Simulation summary

Compound  Space group  System  Functional  Remark  Result  observed
copper  -  (110) surface slab, ~9 Å thick, outermost Cu replaced by Au  optB88-vdW  doubtful  density of states within about 0.2 eV of the Fermi level 0.282 states/eV per atom  -
IrCoCdSi  P4mm  -  PET-OMat-S (machine-learned potential)  -  volume 14.0 Å³/atom  -
LaCoSi  P4/nmm  (100) surface, 8.1 Å film  PBE  -  net moment 0.00 μB/atom  -
MgZn2O3  P3m1  substitutional lithium on the magnesium site (LiMg) (site 1 of 2), 1 out of 6  MACE-MPA-0+D3(BJ) (machine-learned potential)  -  substitution energy 2.34 eV  -
tetragonal SiS2  I-42d  (110) surface, 11.4 Å film  PBE  -  surface energy 0.56 J/m2  -
boron antimonide  F-43m  neutral copper at an interstitial site (Cu_i), B-rich environment, 32 atoms per supercell  SevenNet-l3i5 (machine-learned potential)  -  defect formation energy 1.02 eV  -
lead(II) selenide  -  (110) surface slab, film thickness ~9 Å  LDA  -  calculated smallest direct gap 0.972 eV  -
CuInPI(11-20)  R3m  18.6-Å-thick slab  LDA  -  surface energy 0.53 J/m2  -
ZrTaB4  P6/mmm  substitutional hafnium on the zirconium site (HfZr), 1 out of 4  MACE-MPA-0 (machine-learned potential)  -  substitution energy -0.07 eV  -
NbTa(100)  Cmmm  4.9-Å-thick slab  PET-OMAD-S (machine-learned potential)  -  surface energy 2.50 J/m2  -
CdCuS2(11-20)  P3m1  5.7-Å-thick slab  PBEsol  -  surface energy 0.46 J/m2  -
dicopper antimonide  -  (001) surface slab, ~12 Å thick, outermost Sb replaced by As  PBEsol  -  density of states within about 0.2 eV of the Fermi level 0.449 states/eV per atom  -
alpha-cristobalite silicon dioxide  P41212  neutral hydrogen at an interstitial site (H_i), 24-atom supercell  PBE  doubtful  largest spin moment on one atom 0.380 μB  -
potassium trifluorochromate(II)  C2/m  -  LDA  -  net moment 0.80 μB/atom  -
ZnSnAsSb  R3m  neutral arsenic vacancy (VAs), 28-atom supercell  PBE  -  density of states within about 0.4 eV of the Fermi level 0.142 states/eV per atom  -
GaAlO3  R-3  (10-11) surface, 4.0 Å film  PBEsol  -  surface energy 1.28 J/m2  -
TiMoN2  P3m1  -  PBE  doubtful: the average over energy may be far from the value at the Fermi level itself, and can even change the other way  density of states within about 0.4 eV of the Fermi level 0.490 states/eV per atom  -
antifluorite dilithium selenide(111)  Fm-3m  10.3-Å-thick slab  PBEsol+D3(BJ)  -  surface energy 0.69 J/m2  -
Ti3CrN4  Pm-3m  substitutional chlorine on the nitrogen site (ClN) (next to 6 Ti), 25% Cl-doped  r2SCAN  -  density of states within about 0.4 eV of the Fermi level 0.458 states/eV per atom; spin polarisation near the Fermi level 14.64 %; net spin moment of the cell 3.615 μB; largest spin moment on one atom 3.227 μB  -
Ta2NbCo9  P-3m1  -  PET-OMat-S (machine-learned potential)  -  volume 12.0 Å³/atom  -
MoP2  C2/m  -  PET-OMAD-S (machine-learned potential)  -  energy of formation -0.64 eV/atom  -
TiCu  P-6m2  neutral Cu vacancy, 36-atom cell, Cu-rich  PET-OMat-S (machine-learned potential)  -  defect formation energy 1.20 eV  -
Sr2ZrTiO6  I4/m  -  r2SCAN  -  energy of mixing from SrTiO3 and SrZrO3 in the I4/mcm structure 8.193 meV/atom  -
Li2ZnGe(110)  F-43m  4.3-Å-thick slab  LDA  -  work function 3.16 eV  -
MgZnSe2  P63mc  (10-10) surface, 7.2 Å film  PBE  -  ionization energy 5.93 eV  -
zincblende gallium(III) nitride  F-43m  -  WC  -  calculated smallest direct gap 1.592 eV  band gap = 3.3 eV (zincblende, 0 K, direct)
NbWS4  P-6m2  substitutional tantalum on the niobium site (TaNb), 1 out of 4  optB88-vdW  -  density of states within about 0.4 eV of the Fermi level 0.355 states/eV per atom  -
GeSe2  P-3m1  sheet, 2 layers  PBE+D3(BJ)  -  mean distance to the nearest neighbour 2.572 Å; height between the outermost atoms 8.992 Å; mean spacing of the layers 5.951 Å  -
Pt8Si3Ge  I4/mmm  -  PBEsol  -  volume 15.6 Å³/atom  -
NaAgGeS3  P21  -  MACE-MPA-0 (machine-learned potential)  -  volume 24.6 Å³/atom  -
Sn2PtS4Se2  P3m1  substitutional bismuth on the selenium site (BiSe) (next to 3 Pt), 1 out of 8  LDA  doubtful  net spin moment of the cell 0.000 μB; largest spin moment on one atom 0.000 μB  -
zirconium oxide  Pca21  -  r2SCAN  -  energy of formation -3.79 eV/atom  ZrO2 (baddeleyite, P21/c): formation enthalpy = -1100.6 kJ/mol